Simulation summary

We ran LDA on HfZrVN3 [P-3m1, no. 164] (P-3m1-ordered, unlike-pair fraction 0%) and found that its E_form is -1.88 eV per atom.
When LuAP [Imma, no. 74] is calculated with AM05 (remark: doubtful: it includes the strain energy of another functional's geometry), the E_form is -3.31 eV per atom.
When AuGaAlSb3 [Imm2, no. 44] is calculated with SevenNet-0 (machine-learned potential), the E_form is -0.09 eV per atom.
When TaRu2 [Fd-3m, no. 227] is calculated with PBEsol, the E_form is -0.04 eV per atom.